DFT results

monoclinic As2Ba2Fe2N (C2/m)
functional: r2SCAN
mean Bader basin volume V_Bader of Ba: 26.2 Å³
mean Bader basin volume V_Bader of Fe: 13.3 Å³
mean Bader basin volume V_Bader of As: 30.4 Å³
mean Bader basin volume V_Bader of N: 15.2 Å³